crystal  symmetry  functional  result
FrCuHfSe3  P21/m  r2SCAN+rVV10  mean Fr Bader volume 40.5 Å^3; mean Cu Bader volume 13.7 Å^3; mean Hf Bader volume 13.2 Å^3; mean Se Bader volume 32.2 Å^3
monoclinic Au3Cu6Pt  P21/m, #11  r²SCAN  mean Pt Bader volume 17.3 Å^3; mean Cu Bader volume 11.0 Å^3; mean Au Bader volume 18.0 Å^3
monoclinic C17H14BFN2O2  P21, #4  r2SCAN+rVV10  mean C Bader volume 11.0 Å^3; mean H Bader volume 6.2 Å^3; mean B Bader volume 1.4 Å^3; mean O Bader volume 13.7 Å^3; mean N Bader volume 13.2 Å^3; mean F Bader volume 15.5 Å^3
orthorhombic Ni4Ti5V  Pmma, #51  r²SCAN  mean Ti Bader volume 10.8 Å^3; mean V Bader volume 17.2 Å^3; mean Ni Bader volume 16.6 Å^3
Sr8Ag3Au2  Cmmm  r²SCAN  mean Sr Bader volume 25.5 Å^3; mean Ag Bader volume 47.0 Å^3; mean Au Bader volume 56.9 Å^3
rhombohedral Bi3Rb3S8Sn  R-3m, #166  r2SCAN+rVV10  mean Rb Bader volume 27.9 Å^3; mean Bi Bader volume 22.3 Å^3; mean Sn Bader volume 15.0 Å^3; mean S Bader volume 31.7 Å^3
BaMgTe2O7  Ama2  r²SCAN  mean Ba Bader volume 24.0 Å^3; mean Mg Bader volume 5.0 Å^3; mean Te Bader volume 13.0 Å^3; mean O Bader volume 14.4 Å^3
tetragonal Sb4SeY5  I4/mmm, #139  r2SCAN+rVV10  mean Y Bader volume 16.7 Å^3; mean Sb Bader volume 41.4 Å^3; mean Se Bader volume 35.1 Å^3